{"formula": "W2Nb2Se3STe4", "sg": "P3m1, no. 156", "xc": "optB88-vdW", "remark": "doubtful: it includes the strain energy of another functional's geometry", "E_mix (ref. WNbS2Te2 and WNbSe2Te2, both P3m1) [meV atom⁻¹]": 6.350}